Simulation summary

Crystal  Space group  Case  Method  Remark  Result
V₆Mo  No. 2  -  r2SCAN-L  -  electronic DOS in a window of about ±0.4 eV centered on the Fermi energy 1.424 states/eV per atom
MoRu3Ni4  Cm  neutral Ru vacancy (next to 3 Mo, 3 Ni and 6 Ru), 24-atom cell  r²SCAN  -  electronic DOS in a window of about ±0.4 eV centered on the Fermi energy 1.258 states/eV per atom
Hf3Zr2S8Te2  P-3m1  neutral S vacancy (site 1 of 4), 45-atom cell  HSE06+D3(BJ)  -  electronic DOS in a window of about ±0.4 eV centered on the Fermi energy 0.249 states/eV per atom
ScIn₂S₄  No. 12  -  rev-vdW-DF2  -  electronic DOS in a window of about ±0.4 eV centered on the Fermi energy 0.487 states/eV per atom
Ti₂Ni₂Ag  No. 127  zirconium-on-titanium substitution, 1 out of 12  LDA  -  electronic DOS in a window of about ±0.4 eV centered on the Fermi energy 0.890 states/eV per atom
TiAu₂  No. 139  -  GGA-PBEsol  -  electronic DOS in a window of about ±0.4 eV centered on the Fermi energy 0.689 states/eV per atom; electron spin polarization in an energy window around EF 19.13 %; maximum spin magnetic moment on a single atom 0.240 μ_B
Fe₂Rh₈Zn₂SnPb₃  No. 139  -  GGA-PBEsol  -  electronic DOS in a window of about ±0.4 eV centered on the Fermi energy 0.698 states/eV per atom; electron spin polarization in an energy window around EF -55.22 %; largest normal-mode wavenumber at the simulation cell's Brillouin-zone center 214.6 cm^-1; maximum spin magnetic moment on a single atom 3.170 μ_B; excess enthalpy over a mechanical mixture of P4/mmm FeRh₄ZnPb₂ and P4/mmm FeRh₄ZnSn₂ 2.904 meV/atom
4H-NbSe₂  No. 187  oxygen-on-selenium substitution (site 3 of 4), 1 out of 24  GFN1-xTB (tight binding)  doubtful: it relaxed to a cell whose proportions differ from the given one's by over 8%  electronic DOS in a window of about ±0.4 eV centered on the Fermi energy 1.102 states/eV per atom
HfZrNbN2  R3m  B substituting for N (next to 3 Hf and 3 Zr), 12.5% B  r²SCAN  -  electronic DOS in a window of about ±0.4 eV centered on the Fermi energy 0.340 states/eV per atom
ScBiRu₂O₆  No. 146  magnesium-on-scandium substitution, 1 out of 4  HSE12  doubtful: the average over energy may be far from the value at the Fermi level itself, and can even change the other way  electronic DOS in a window of about ±0.4 eV centered on the Fermi energy 0.227 states/eV per atom
Nb₅Pd₂  No. 139  -  r²SCAN  -  electronic DOS in a window of about ±0.4 eV centered on the Fermi energy 0.870 states/eV per atom
TiMo₂Mn  No. 216  neutral titanium on the manganese site, supercell size: 32 atoms  HSE  -  electronic DOS in a window of about ±0.4 eV centered on the Fermi energy 0.575 states/eV per atom
PdAu3Al4  Cc  -  r²SCAN  -  electronic DOS in a window of about ±0.4 eV centered on the Fermi energy 0.186 states/eV per atom
Ga₅AlN₃As₃  No. 156  silicon-on-gallium substitution (site 5 of 5), 1 out of 15  r²SCAN  -  electronic DOS in a window of about ±0.4 eV centered on the Fermi energy 0.092 states/eV per atom
MgV2O4  I41/amd  Ta substituting for Mg, 1 in 4  GGA-PBEsol  not the ground state; doubtful: the cells may differ in a second way, such as a distortion that only some of them made, so their differences needn't come from the stated change  electronic DOS in a window of about ±0.4 eV centered on the Fermi energy 0.532 states/eV per atom
YSc2N3  P-3m1  neutral Sc-on-Y antisite, 24-atom cell  LAK  -  electronic DOS in a window of about ±0.4 eV centered on the Fermi energy 0.008 states/eV per atom
Ca₃MgAg₂Tl₆Al₃  No. 22  -  SOGGA11  -  electronic DOS in a window of about ±0.4 eV centered on the Fermi energy 0.307 states/eV per atom
Sr₃Pd  No. 63  neutral oxygen interstitial, supercell size: 24 atoms  r²SCAN  -  electronic DOS in a window of about ±0.4 eV centered on the Fermi energy 0.614 states/eV per atom
YMn₇O₁₂  No. 204  -  GGA-PBEsol  not the ground state  electronic DOS in a window of about ±0.4 eV centered on the Fermi energy 0.524 states/eV per atom; electron spin polarization in an energy window around EF -29.14 %; maximum spin magnetic moment on a single atom 3.390 μ_B
Ca₄Pd₂CuAgP₄  No. 44  -  EV93  -  electronic DOS in a window of about ±0.4 eV centered on the Fermi energy 0.266 states/eV per atom
MgGa  P-1  Sn substituting for Ga, 1 in 16  MS1  -  electronic DOS in a window of about ±0.4 eV centered on the Fermi energy 0.306 states/eV per atom
Ca₃PtZn₈  No. 166  silver-on-zinc substitution (6-fold site), 1 out of 32  GGA-PBEsol  -  electronic DOS in a window of about ±0.4 eV centered on the Fermi energy 0.432 states/eV per atom
ZrCuSn  No. 157  neutral zirconium on the tin site (6-fold site), supercell size: 27 atoms  HSE03  -  electronic DOS in a window of about ±0.4 eV centered on the Fermi energy 0.472 states/eV per atom
Ir₃RhSi₄  No. 6  neutral iridium interstitial, supercell size: 32 atoms  MS-B86bl  doubtful: a label or description may not fit the structure that was computed  electronic DOS in a window of about ±0.4 eV centered on the Fermi energy 0.333 states/eV per atom